Calculations on Br6 Ce1 Mg1 Na1 [#163] with r2SCAN+U yield a site moments (Ce) of 1.01 μB.
Calculations on EuBr$_2$·6H$_2$O [#150] with r2SCAN+rVV10 yield a site moments (Eu) of 6.78 μB.
With r²SCAN, we obtain for Ni8 Rh1 [#139] a site moments (Rh) of 0.86 μB.
With r²SCAN, we obtain for eta-W$_3$Co$_3$C a site moments (W) of 0.04 μB.